We ran r²SCAN on orthorhombic Gd$_{7}$Ir$_{2}$Se$_{2}$ in Imm2, #44 and found that its shear modulus G is 24 GPa and its modulus of elasticity is 65 GPa.
We ran r²SCAN on hexagonal Lu$_{2}$In in P6$_{3}$/mmc, #194 and found that its formation enthalpy is -0.41 eV atom⁻¹.
We ran Ziman's formula (on r²SCAN's electron-phonon coupling, with PBEsol's spin-orbit correction) on ScZr2Te4 in C2/m and found that its temperature coefficient of the phonon-limited resistivity at 300 K (r2SCAN, with any spin-orbit correction) is 0.339 % per K.
We ran r²SCAN on monoclinic Cu$_{2}$Al$_{2}$TeSe$_{3}$ in C2, #5 and found that its formation enthalpy is -0.66 eV atom⁻¹.
When monoclinic CsNbOBr$_{4}$ in C2, #5 is calculated with HSEsol, the computed E$_{g}$^dir is 3.01 eV, the density is 4.36 g/cm³ and the ΔE vs. competing phases is 14 meV atom⁻¹.
When NbV2O6 in P1 is calculated with r²SCAN+U, the incompressibility is 150 GPa.
We ran r²SCAN+rVV10 on rhombohedral Ca$_{3}$Bi$_{2}$Te$_{6}$ in R-3m, #166 and found that its net magnetization is 0.00 μ_B/atom.
When orthorhombic La$_{2}$ZnO$_{4}$ in Pnma, #62 is calculated with AMSET without the carriers' screening of phonons (r²SCAN's bands fitted to HSE06's, with spin-orbit coupling), the μ$_{e}$ (AMSET, 900 K) is 4 cm² V⁻¹ s⁻¹, the peak n-type thermoelectric power factor S²σ at 900 K from AMSET is 1.5 μW/(cm K²), the AMSET-predicted Seebeck coefficient α at 900 K for 10¹⁹ cm⁻³ electron doping is -347 μV K⁻¹, the peak dimensionless figure of merit for electron carriers at 900 K with an assumed phonon thermal conductivity κ$_{ph}$ is 0.12, the electron mobility μ$_{e}$ at 900 K along the second-highest-mobility axis (AMSET) is 4 cm² V⁻¹ s⁻¹ and the electron POP scattering rate at 900 K (undoped crystal) is 659.6 per ps.
When tetragonal ordered Mg$_{0.2}$Cd$_{0.8}$S in I-4, #82 is calculated with AMSET without the carriers' screening of phonons (r²SCAN's bands fitted to HSE06's, with spin-orbit coupling), the relative contribution of polar optical phonons to hole scattering in the pure crystal at 900 K is 92 %, the p-type power factor anisotropy at 900 K (AMSET, best-axis peak over worst-axis value at the same doping) is 1.1, the doping-optimised p-type AMSET power factor along the most favourable axis at 900 K is 14.2 μW/(cm K²), the AMSET electrical conductivity at 900 K for a hole concentration of 10¹⁹ cm⁻³ is 5 S/cm and the hole mobility at p = 10¹⁹ cm⁻³ and 900 K (AMSET) is 3 cm² V⁻¹ s⁻¹.
We ran r²SCAN with the gap of HSE06, with independent particles on 10H-SiC in P3m1, #156 and found that its film extinction coefficient at 248 nm is 0.09 and its index of refraction of the film at 248 nm is 3.14.
We ran r²SCAN on tetragonal CuZn$_{2}$GaS$_{4}$ in I-42m, #121 and found that its density is 4.27 g/cm³, its ΔE vs. competing phases is 3 meV atom⁻¹ and its atomisation energy per atom is 3.52 eV atom⁻¹.
We ran Boltzmann equation in r²SCAN on monoclinic Zn$_{2}$Te$_{3}$O$_{8}$ in C2/c, #15 and found that its fractional contribution of intermode tunnelling to κ$_{ph}$ at T = 300 K from the phonon Boltzmann equation in r2SCAN is 24.45 %, its ratio of largest to smallest principal lattice thermal conductivity at 300 K from the phonon Boltzmann equation at the r²SCAN level is 1.50, its κ$_{lat}$ along the lowest-conductivity axis (T = 300 K, r²SCAN) is 1.51 W/m·K, its r2SCAN BTE mode-averaged phonon linewidth normalized by frequency at 300 K is 3.68 % and its average lattice thermal conductivity at 300 K from the Boltzmann transport equation with r2SCAN is 1.81 W/m·K.